First-principles data

HSE06 hybrid DFT gives tetragonal (P42/nmc) Hf0.5Zr0.5O2 with Ta on 12.5% of the cation sites and N on 6.25% of the anion sites (stress-free, one quasi-random Hf14Zr14Ta4O60N4 cell) (remark: not checked against measurements; the tetragonal cell is distorted, and is tetragonal only on average) a theoretical band gap (counting any defect levels) of 4.80 eV.
r2SCAN meta-GGA gives a substitutional tin impurity complexed with a substitutional gallium impurity (SnSi–GaSi) in Si (global-minimum configuration found for each charge state) a trace of the relaxation volume tensor for q = +1, E_F at the VBM of 14.7 Å3, a relaxation volume for q = +1, E_F at the CBM of 11.9 Å3, a change in formation energy per unit tensile biaxial strain in the (001) plane for charge state +1 with the Fermi level at the valence band maximum of -113 meV/%, a strain derivative of the defect formation energy for uniaxial stress along [110] (tensile strain positive), charge state +1, E_F at the VBM, minimum over defect orientations of -107 meV/% and a maximum strain derivative of the defect formation energy over orientations, uniaxial tension along [110], charge state +1, Fermi level at the VBM of 1 meV/%.
r2SCAN meta-GGA gives lead-doped R3m InGaZnO4 with a dopant concentration of 3.1×10²¹ cm⁻³ (25% of the zinc sites) (Ga and Zn in separate layers, periodic neutral dopants, undoped r2SCAN lattice, site symmetry m) (remark: not checked against measurements; the host is distorted throughout the cell) a ⟨d_NN⟩ around Pb of 2.270 Å, a shortest nearest-neighbour bond length at the lead atom of 2.265 Å, a maximum nearest-neighbor (NN) distance d_max of Pb of 2.273 Å, a Pb off-center displacement of 0.09 Å, an average nearest-neighbor distance of the replaced atom in the undoped crystal of 1.987 Å and a ⟨Δa/a⟩ expected on full cell relaxation of 1.596 %.
LAK on r²SCAN geometries gives an O atom (bonded to 1 In, 1 Ga and 1 Zn; to 1 In, 2 Ga and 1 Zn without the defect; 2.60 Å from the defect) at an O vacancy holding two H (charge +2; as one H on metal and a hydroxyl; the missing O was bonded to 1 Ga and 3 Zn; nearest metals Ga at 1.6 Å, Zn at 2.1 Å, Zn at 2.1 Å, Zn at 2.6 Å and In at 3.4 Å) in amorphous In-Ga-Zn oxide (In:Ga:Zn = 1:3:6) (remark: such values missed their lab check; a learned potential made the glass) a ¹⁷O quadrupole coupling C_Q (eQV_zz/h) of 2.68 MHz.
r²SCAN-D4/SMD//B3LYP-D4 gives the rupture of the Si–N linkage upon OH⁻ attack on Si(NH2)2(OH)–NHSiH3 (a molecular model of silicon nitride) in aqueous media (extra explicit waters: 6, etchant: 1 M, mechanism: associative) (remark: this method missed its lab check; the change with temperature is unreliable; ωB97M-V's Si-N barriers are far below those from measured etch rates) a per-bond log10 TST rate (rate in s⁻¹) for 1 M etchant at T = 80 °C of 4.3.
PBEsol ΔSCF on r²SCAN geometries gives an O atom (bonded to 1 Si at 1.70 Å, 2 Hf at 2.19 to 2.28 Å and 1 Zr at 2.33 Å; bonded to the added Si; 4.4 Å into the orthorhombic Hf0.5Zr0.5O2 from the electrode's outer plane that the polarization points towards) at Si on Zr's site (3.5 Å into the orthorhombic Hf0.5Zr0.5O2 from the electrode's outer plane that the polarization points towards) in a stack of W(001)/orthorhombic Hf0.5Zr0.5O2/W(001) stack with 6.0 extra O atoms per nm² (remark: atoms' shifts narrowly missed their lab check; one small model of the interface; the stack has a lower, rebuilt form; atoms move off their sites; the oxide's binding energies are probably too high) an O 1s BE (vs. E_F, calibrated to one measured line) of 532.47 eV.
DD-PBE0 on HSE06 geometries gives a sulfur-on-nitrogen substitution complexed with a lithium-on-gallium substitution (SN–LiGa) in GaN (charge +1, spin 1, about Cs symmetry, nucleus: Li with 3 N at 1.88 to 2.13 Å, 1 S at 2.29 Å and 1 Ga at 2.69 Å, part of the defect, 2.12 Å from the atom with the most spin) a ⁷Li quadrupole coupling constant (QCC) of 0.30 MHz and a net spin within the atom's Voronoi cell of 0.062 electrons.
rev-vdW-DF2//r²SCAN+rVV10 predicts that the etch step *Al + *OH + HCl(g) → *Al-Cl + H2O(g) (HCl turning OH into H2O) on AlN(0001) with 75% of the top-layer Al atoms terminated by OH and 25% by H2O (lateral cell size: 1.00 nm²) (remark: not checked against measurements; other bonds change too; the polar slab has an unscreened field; the surface is metastable, as it has a lower form) has a ΔE (separated reactants → separated products) of -0.27 eV and a reaction energy from separated reactants to adsorbed products of -0.45 eV.
LC-ωPBE-D3(BJ)/SMD//B3LYP-D4 with no outer waters and a literature proton hydration energy gives [As(C2O4)(OH)](aq) + H2O ⇌ [As(C2O4)(OH)2]⁻(aq) + H⁺(aq) (ligand, in any protonation state: oxalate) (remark: the same calculation in ωB97M-V/SMD missed its lab check; the method's mean absolute error on like measurements is 4.1 log units) a pK_a at 25 °C of 4.4.
r²SCAN+rVV10 predicts that the etch step (*O)3SiF + H2O(g) → (*O)2SiF(OH) + *OH (H2O breaking the Si-O back bond; biaxially strained by -2%) on (101)-oriented α-cristobalite SiO2 with 4.9 single surface silanol groups per square nanometer (lateral cell size: 1.57 nm²) has a length of the newly formed Si–O bond in the product of 1.63 Å and a length of the newly formed O–H bond in the product of 0.98 Å.
LAK ΔSCF on r²SCAN geometries gives a Ga atom (neighbours O at 1.84, 1.97, 1.99 and 2.19 Å; H at 1.56 Å; nearest metal Ga at 3.07 Å; 1.56 Å from the defect) at an O vacancy with one H 2.9 Å away (charge -1; as H on metal; the missing O was bonded to 2 Ga and 1 Zn; the metals nearest to the vacant site are In at 2.1 Å, In at 2.1 Å, Zn at 2.2 Å, Zn at 3.3 Å and Ga at 3.4 Å) in amorphous In-Ga-Zn-O (In:Ga:Zn = 2:1:2) (remark: not checked against measurements; a learned potential made the glass; it may ionize in a larger cell; metals trap two of the electrons, and in HSE06 such forms are almost never as stable as charge +1; includes a lasting rearrangement of the glass; without the cell's charged background, about 0.2 eV higher per unit of positive charge) a ΔE_B(Ga 2p) with respect to the pristine-film Ga average of 0.06 eV.
r²SCAN ΔSCF predicts that an In atom (neighbours O at 2.16, 2.19, 2.21, 2.24 and 2.36 Å; H at 1.94 Å; nearest metal In at 2.96 Å; 1.94 Å from the defect) at interstitial H (charge -1; as H on metal; nearest metals In at 1.9 Å, In at 2.1 Å, In at 2.9 Å, In at 3.3 Å and In at 3.4 Å) in non-crystalline In2O3 (remark: not checked against measurements; a learned potential made the glass; usually not the lowest form at this charge; without the cell's charged background, about 0.2 eV higher per unit of positive charge) has a ΔE_B(In 3d) with respect to the pristine-film In average of -0.02 eV.
optB86b-vdW on r²SCAN geometries predicts that interstitial indium (In_{i}) in ZrC (space group Fm-3m) (remark: not checked against measurements; it pushes an atom of C off its site) has an In defect formation energy (reference: elemental bulk In) of 8.34 eV.
DD-PBE0 on HSE06 geometries predicts that Si on Hf's site next to a vacancy of O in HfZrO4 (space group Pc) (polar orthorhombic phase, Hf and Zr in alternate (001) planes, charge -1, spin 1/2, on the O site with 2 Hf and 1 Zr at a mean 2.11 Å, about C1 symmetry, nucleus: Si with 2 O at 1.72 to 1.73 Å, part of the defect and with the most spin) (remark: the isotropic part lacks core polarization) has an A_iso(²⁹Si) of -591 MHz and a ²⁹Si anisotropic HFCC A_aniso (A∥ = A_iso + 2A_aniso) of -56.2 MHz.
ωB97X-D3(BJ) gives the gas-phase protolysis WH2Cp2 + HBr → WHCp2Br + H2 an entropy change of the reaction at 298 K and 1 bar of -24.7 J/(mol K) and a zero-point vibrational energy contribution to the heat of reaction of -5.7 kJ/mol.
binary-encounter-Bethe (BEB) theory on Hartree-Fock orbitals with an ωB97M-V threshold gives gaseous Ni(CO)2(thf) (name: dicarbonyl(tetrahydrofuran)nickel) (remark: not checked against measurements; its ionization threshold is unsure) an electron-impact ionisation rate coefficient for Maxwellian electrons at kT = 2 eV of 5.6e-16 m³/s, an electron-impact ionisation rate coefficient for Maxwellian electrons at kT = 3 eV of 3.3e-15 m³/s and an electron-impact ionisation rate coefficient for Maxwellian electrons at kT = 5 eV of 2e-14 m³/s.
r2SCAN meta-GGA predicts that an O atom (bonded to 2 Ga and 2 Zn at 1.90 to 2.05 Å) in amorphous GaZnO_x (Ga/Zn = 1/2) (pristine structure from quench run 6) (remark: such values missed their lab check; a learned potential made the glass) has a ¹⁷O quadrupole coupling C_Q (eQV_zz/h) of 2.70 MHz and an EFG tensor asymmetry of 0.65.
HSE06-D3(BJ)//r²SCAN+rVV10 with a ωB97M-V cluster correction gives the etch step (*N)2Si(OH)2 + H2O(g) + H2O(g) → (*N)Si(OH)3 + *NH + H2O(g) (H2O breaking the Si-N back bond, with a second H2O as the proton's relay; once the site has reacted with 1 H2O; the site also has a dative bond to *NH2) on NH2/NH-terminated β-Si3N4(0001) (6.0 NH2/nm², 6.0 NH/nm²) (lateral cell size: 1.50 nm²) (remark: not checked against measurements) an energy change on co-adsorbing the two unreacted molecules (negative means bound) of -1.10 eV.
ωB97M-V/SMD//B3LYP-D4 predicts that the aqueous Al–N cleavage intermediate of Al(OH)F(H2O)-NHAl(OH)2(H2O) (cluster model for AlN) with F⁻ as the attacking species (3 further explicit waters, etchant at 1 mol/L, a path on which the metal first binds the new group; at this point: with the bond whole and a new group other than water on the metal) has a WBI of the Al–N bond to the leaving group of 0.44, a central Al atomic charge (IAO) of 1.53 e and a leaving N atom charge (IAO) of -1.06 e.
HSE06 hybrid DFT gives C_O + H near the interface of amorphous Al2O3 on amorphous InGaZnO4 (d_int = 3.5 Å (in a-InGaZnO4, from interface #2)) (remark: one site in one model; a nearby site is lower; a lower state of another sort isn't counted; includes a wider rearrangement of the stack; an unsure charge correction; not checked against measurements) a dissociation energy for release of a free H atom, defect charge q = +4 in both initial and final states of 1.11 eV.
r2SCAN meta-GGA predicts that a Zn atom (bonded to 4 O; to 3 O without the defect; 3.05 Å from the defect) at an O vacancy holding one H (charge +1; as H on metal; the missing O was bonded to 1 In and 3 Zn; nearest metals Zn at 2.1 Å, Zn at 2.2 Å, Zn at 2.4 Å, In at 2.4 Å and Zn at 3.1 Å) in amorphous InZnO_x (In/Zn = 1/5) (remark: not checked against measurements; a learned potential made the glass; without the cell's charged background, about 0.2 eV higher per unit of positive charge; with the core hole its sign may differ) has an initial-state Zn 1s core-level binding energy shift relative to the Zn average in the defect-free film of 0.57 eV and a change in the atom's initial-state Zn 1s binding energy on introducing the defect of -0.07 eV.
r²SCAN+rVV10//rev-vdW-DF2 gives CH2C(O)CHC(CH2)O(a) → CH2C(O)CHC(CH)O(a) + H(a) on the Ir(100) facet (remark: not checked against measurements) a reaction energy at infinite separation of the adsorbed species of -0.11 eV.
r2SCAN meta-GGA gives a rhodium-on-silicon substitution (RhSi) in MoSi2 (space group I4/mmm) (Δμ_i ≤ 0 and vacancy E_f ≥ 0 as the only bounds on the rich limits, no limits from other compounds) (remark: not checked against measurements; may not be converged with the cell's size) a dissolution energy of Rh from bulk Rh (Mo-rich) of 2.00 eV and a dissolution energy of Rh from bulk Rh (Si-rich) of 2.71 eV.
optB88-vdW//rev-vdW-DF2 predicts that the reaction AlF3* → AlF2* + F* on Pt(111) (remark: this method puts whole depositions too far uphill) has a reaction energy at infinite separation of the adsorbed species of 1.22 eV.
r²SCAN-D4/SMD//B3LYP-D4 gives Si–O bond cleavage in SiF3-OSiF3 (a cluster model of SiO2) by H3PO4 in aqueous solution (extra explicit waters: 3, etchant: 1 M, mechanism: associative) (remark: this method missed its lab check) a relative Gibbs energy of the post-reaction complex (25 °C, separated reactants as zero) of 12.1 kJ/mol.
r2SCAN meta-GGA gives copper on an osmium site at an I2-type (0001) stacking fault in Os (space group P63/mmc) a net atomic charge of Cu from Bader analysis, site nearest the fault plane of 0.21 e, a nearest-neighbour distance of Cu at the site closest to the fault plane of 2.707 Å, a net atomic charge of Cu from Bader analysis, far from the fault of 0.21 e, a Cu nearest-neighbour distance far from the fault plane of 2.687 Å and a V_rel (far from the fault) of -1.4 Å3.
DLPNO-CCSD(T)/CBS//B3LYP-D4 plus ωB97M-V/SMD solvation predicts that the aqueous cleavage of the Si-O bond of SiH2(GeH3)-OH (a cluster model of SiGe) by HF (3 further explicit waters, etchant at 1 mol/L, associative path) (remark: this method missed its lab check) has an overall free-energy barrier ΔG‡ (25 °C, largest climb from the reactants or any earlier minimum) of 71.2 kJ/mol and a per-bond log10 TST rate (rate in s⁻¹) for 1 M etchant at T = 25 °C of 0.3.
r2SCAN meta-GGA gives B interstitial near the SiO2/Si3N4 interface (1.1 Å into the amorphous Si3N4 from interface 2, bonded to 1 N + 2 O at charge +3, bonded to 1 N + 1 O + 1 Si at charge -1, Fermi level at the VBM of amorphous Si3N4, against α-rhombohedral B) (remark: one site in one model; includes a wider rearrangement of the stack; its rebonding leaves an atom further out short of a bond; the defect moves or rebonds away from this site; not checked against measurements) a defect formation energy in charge state +2 of 0.85 eV.
r2SCAN meta-GGA predicts that a tin-on-gallium substitution complexed with a nitrogen-on-oxygen substitution (SnGa–NO) in InGaZnO4 (space group P2/m) (ordered-cation model, O site with local environment Ga×2, Zn×2, mean 2.03 Å, N↑ − N↓ equivalent to 1 μB at q = +3 and 0 μB at q = +2) (remark: one charge is never the lowest (negative U); the pair isn't bound at some charges; one charge would lose its carrier to a band; from an extrapolated curve; such values missed their lab check) has a relaxation energy in charge state +3, from the equilibrium geometry of charge state +2 of 0.88 eV and a S_HR in charge state +3, from the geometry of charge state +2 of 26.
LC-ωPBE-D3(BJ)/SMD//B3LYP-D4 gives the reaction of H3O⁺(aq) with the SiGe model cluster GeH(SiH3)(OH)-SiH3 that hydrolyzes the Ge–Si bond (direct mechanism with no adduct intermediate, 3 additional explicit waters, etchant concentration 1 mol/L) (remark: this method missed its lab check; probably too high, as the hydronium must stay beside the bond) a relative Gibbs energy of the pre-reactive complex (25 °C, separated reactants as zero) of 21.6 kJ/mol and a relative Gibbs energy of the post-reaction complex (25 °C, separated reactants as zero) of 14.3 kJ/mol.
r2SCAN meta-GGA predicts that the interfacial nitrogen interstitial in coincidence-matched CoSi2(111)/Ru(0001) with the CoSi2 slab terminated by Si (Γ = 1/0.86 atoms/nm², 7:13 interface supercell, twisted by 5.2°, Ru lattice strained 2% and 2%) (remark: this method missed its lab check; an idealized interface, with no sites tried inside the Ru; the conductor would break within itself first) has a change in ideal work of separation per segregant atom, Rice-Wang thermodynamic model, segregant on the CoSi2 fracture surface (negative if embrittling) of -0.72 eV and a change in work of separation per unit area, solute on the CoSi2 fracture surface of -0.13 J/m².
PBEsol on HSE06 geometries predicts that a titanium-on-hafnium substitution complexed with a tin-on-hafnium substitution (TiHf–SnHf) in baddeleyite-type HfO2 (charge -1, spin 1/2, about C1 symmetry, nucleus: Ti with 7 O at 2.02 to 2.28 Å, part of the defect and with the most spin) (remark: not checked against measurements) has a ⁴⁷Ti QCC of -54.9 MHz.